Calculated properties

## SrPdF4 [Fddd]
r2SCAN shifted to the HSE06 gap results
long-wavelength refractive index: 1.61
high-frequency dielectric constant: 2.60
589 nm refractive index: 1.64
double refraction at long wavelengths: 0.119
birefringence (λ = 589 nm): 0.124
Abbe coefficient: 25

## In$_{2}$CrF$_{6}$ [P-1, #2]
r2SCAN+U shifted to the HSE06 gap results
long-wavelength refractive index: 1.74
high-frequency dielectric constant: 3.03
589 nm refractive index: 1.80
double refraction at long wavelengths: 0.178
birefringence (λ = 589 nm): 0.237
Abbe coefficient: 15

## AgMgVCl$_{6}$ [P-31c, #163]
r2SCAN+U shifted to the HSE06 gap results
long-wavelength refractive index: 1.89
high-frequency dielectric constant: 3.56
589 nm refractive index: 1.94
double refraction at long wavelengths: 0.007
birefringence (λ = 589 nm): 0.003
lowest photon energy with direct absorption coefficient α$_{dir}$ ≥ 1 μm⁻¹: 2.73 eV

## C$_{28}$H$_{22}$CuN$_{4}$O$_{6}$ [P-1, #2]
r2SCAN+rVV10 shifted to the HSE06 gap results
long-wavelength refractive index: 1.85
high-frequency dielectric constant: 3.44
589 nm refractive index: 1.96
double refraction at long wavelengths: 0.482
birefringence (λ = 589 nm): 0.641
lowest photon energy with direct absorption coefficient α$_{dir}$ ≥ 1 μm⁻¹: 2.82 eV

## FrIn3Br8 [P-3m1]
r2SCAN+rVV10 shifted to the HSE06 gap results
long-wavelength refractive index: 1.78
high-frequency dielectric constant: 3.16
589 nm refractive index: 1.86
double refraction at long wavelengths: 0.073
birefringence (λ = 589 nm): 0.107
Abbe coefficient: 10

## H₆K₃Mn [Fm3̄m, no. 225]
r2SCAN shifted to the HSE06 gap results
long-wavelength refractive index: 1.68
high-frequency dielectric constant: 2.84
589 nm refractive index: 1.72
lowest photon energy with direct absorption coefficient α$_{dir}$ ≥ 1 μm⁻¹: 4.82 eV
calculated onset energy in excess of the band gap E$_{g}$: 2.22 eV
lowest photon energy with direct absorption coefficient α$_{dir}$ ≥ 10 μm⁻¹: 5.96 eV

## Li$_{2}$AgBiF$_{6}$ [R3, #146]
r2SCAN shifted to the HSE06 gap + spin-orbit coupling results
long-wavelength refractive index: 1.70
high-frequency dielectric constant: 2.89
589 nm refractive index: 1.73
double refraction at long wavelengths: 0.027
birefringence (λ = 589 nm): 0.029
Abbe coefficient: 40

## Ba4ErRu3O12 [Cm]
r2SCAN shifted to the HSE06 gap results
long-wavelength refractive index: 2.51
high-frequency dielectric constant: 6.30
589 nm refractive index: 3.41
double refraction at long wavelengths: 0.644
birefringence (λ = 589 nm): 2.054
lowest photon energy with direct absorption coefficient α$_{dir}$ ≥ 1 μm⁻¹: 1.73 eV

## YHBr2 [R3m]
r2SCAN+rVV10 shifted to the HSE06 gap results
long-wavelength refractive index: 2.08
high-frequency dielectric constant: 4.32
589 nm refractive index: 2.14
double refraction at long wavelengths: 0.070
birefringence (λ = 589 nm): 0.084
Abbe coefficient: 24

## K$_{3}$Ca$_{2}$WO$_{6}$ [C2/m, #12]
r2SCAN+U shifted to the HSE06 gap results
long-wavelength refractive index: 1.93
high-frequency dielectric constant: 3.71
589 nm refractive index: 1.92
double refraction at long wavelengths: 0.066
birefringence (λ = 589 nm): 0.090
lowest photon energy with direct absorption coefficient α$_{dir}$ ≥ 1 μm⁻¹: 1.92 eV

## Na$_{3}$NpO$_{4}$(OH)$_{2}$·2H$_{2}$O [P2$_{1}$/c, #14]
r2SCAN shifted to the HSE06 gap results
long-wavelength refractive index: 1.71
high-frequency dielectric constant: 2.91
589 nm refractive index: 1.74
double refraction at long wavelengths: 0.168
birefringence (λ = 589 nm): 0.182
Abbe coefficient: 30

## Nd$_{5}$Tc$_{2}$O$_{12}$ [C2/m, #12]
r2SCAN shifted to the HSE06 gap results
long-wavelength refractive index: 2.47
high-frequency dielectric constant: 6.12
589 nm refractive index: 2.20
double refraction at long wavelengths: 0.770
birefringence (λ = 589 nm): 0.298
lowest photon energy with direct absorption coefficient α$_{dir}$ ≥ 1 μm⁻¹: 1.24 eV

## KScGe$_{2}$Cl$_{8}$ [P-1, #2]
r2SCAN+rVV10 shifted to the HSE06 gap results
long-wavelength refractive index: 1.90
high-frequency dielectric constant: 3.61
589 nm refractive index: 1.95
double refraction at long wavelengths: 0.093
birefringence (λ = 589 nm): 0.113
Abbe coefficient: 23

## HfGeMoO$_{6}$ [P4$_{2}$nm, #102]
r2SCAN+U shifted to the HSE06 gap results
long-wavelength refractive index: 2.23
high-frequency dielectric constant: 4.97
589 nm refractive index: 2.19
double refraction at long wavelengths: 0.107
birefringence (λ = 589 nm): 0.106
lowest photon energy with direct absorption coefficient α$_{dir}$ ≥ 1 μm⁻¹: 1.91 eV

## CsMg$_{4}$BiSb$_{2}$ [P4/mmm, #123]
r2SCAN+rVV10 shifted to the HSE06 gap results
long-wavelength refractive index: 2.94
high-frequency dielectric constant: 8.64
589 nm refractive index: 3.57
double refraction at long wavelengths: 0.010
birefringence (λ = 589 nm): 0.009
lowest photon energy with direct absorption coefficient α$_{dir}$ ≥ 1 μm⁻¹: 2.08 eV

## SrPrIO6 [P-31c]
r2SCAN shifted to the HSE06 gap results
long-wavelength refractive index: 1.81
high-frequency dielectric constant: 3.26
589 nm refractive index: 1.83
double refraction at long wavelengths: 0.090
birefringence (λ = 589 nm): 0.095
Abbe coefficient: 43